Computed values

r2SCAN+rVV10 predicts that cobalt gallium selenide (CoGaSe3) (space group P1) (remark: the magnetic order is undecided) has a magnetic moment of 0.11 μB per atom.
r2SCAN+rVV10 predicts that GeSeS3 (space group Pbcm) has a magnetic moment of 0.00 μB per atom.
HSE gives calcium palladium fluoride (CaPdF4) (space group I4/mcm) a magnetic moment of 0.00 μB per atom.
r2SCAN+rVV10 gives bismuth tantalum sulfide (BiTa2S7) (space group I4/mcm) a magnetic moment of 0.00 μB per atom.
r²SCAN predicts that MnP-type NiSi (space group Pnma) has a magnetic moment of 0.00 μB per atom.
r2SCAN+rVV10 gives Cu4(SO4)Se (space group I-4) a magnetic moment of 0.00 μB per atom.
As measured, MnNi3 (Cu3Au type (L1_2), Pm-3m) has a saturation moment per atom of 1.02 μB. r²SCAN gives the Mn-Ni compound MnNi3 (space group I4/mmm) (remark: the magnetic order is undecided) a magnetic moment of 1.41 μB per atom.
r²SCAN gives cadmium beryllium oxide (Cd2BeO3) (space group Cmc21) a magnetic moment of 0.00 μB per atom.
r²SCAN predicts that CuVO2 (space group R-3m) (remark: the magnetic order is undecided) has a magnetic moment of 0.00 μB per atom.
r²SCAN predicts that potassium magnesium niobium telluride (K2MgNbTe4) (space group I-42m) has a magnetic moment of 0.12 μB per atom.
r2SCAN+rVV10 gives zirconium tungsten oxide (ZrWO5) (space group P21/c) a magnetic moment of 0.00 μB per atom.
r2SCAN+U gives NiZr2O5 (space group P21/c) a magnetic moment of 0.00 μB per atom.
r²SCAN gives magnesium cadmium silicide (MgCdSi) (space group P1) a magnetic moment of 0.00 μB per atom.
r²SCAN predicts that CaCl2 (space group Fm-3m) has a magnetic moment of 0.00 μB per atom.
r2SCAN+U gives gallium vanadium oxide (Ga3VO6) (space group R3) a magnetic moment of 0.00 μB per atom.
r2SCAN+rVV10 gives Mg5N2Te2 (space group Imma) a magnetic moment of 0.00 μB per atom.
r²SCAN gives Co4Si3 (space group R3c) a magnetic moment of 0.14 μB per atom.
r²SCAN gives CaZrSe3 (space group P2/m) a magnetic moment of 0.00 μB per atom.
r2SCAN+rVV10 gives Ta3SiBi2 (space group Cmce) a magnetic moment of 0.00 μB per atom.
r²SCAN predicts that La3Si3Sb (space group Immm) has a magnetic moment of 0.00 μB per atom.
r²SCAN gives calcium lanthanum iron carbide (CaLa2Fe3C6) (space group Amm2) a magnetic moment of 0.00 μB per atom.
r²SCAN gives the Ta-Mn compound Ta2Mn (space group I4/mmm) a magnetic moment of 0.00 μB per atom.
r²SCAN predicts that the W-Ni-Cu compound WNi3Cu2 (space group Cm) has a magnetic moment of 0.00 μB per atom.
r²SCAN predicts that LaSmSiO5 (space group P-1) (remark: 4f moments left out) has a magnetic moment of 0.00 μB per atom.